DFT results

Task: estimate the r2SCAN shifted to the HSE06 gap result for PuOF (P4/nmm).
Answer: n(E ⊥ c) at 589 nm 2.01 and index of refraction for c-polarized light (589 nm) 1.93

Task: estimate the r2SCAN+rVV10 shifted to the HSE06 gap result for K₂TlPaTe₄ (potassium thallium protactinium telluride) (P2/m).
Answer: refractive index at 589 nm for light polarized almost perpendicular to the bc plane 2.68, refractive index n_b at 589 nm 3.45 and refractive index at 589 nm at 8° to the c axis 3.55

Task: estimate the r2SCAN shifted to the HSE06 gap result for lithium dysprosium tetraphosphate (LiDyP₄O₁₂) (C2/c).
Answer: refractive index n_b at 589 nm 1.61, n(589 nm) for E ⊥ bc 1.61 and index of refraction for c-polarized light (589 nm) 1.64

Task: estimate the r2SCAN+rVV10 shifted to the HSE06 gap result for CH₃I (Pnma).
Answer: refractive index for 589 nm light polarised parallel to the a-axis 1.81, refractive index n_b at 589 nm 1.72 and index of refraction for c-polarized light (589 nm) 2.03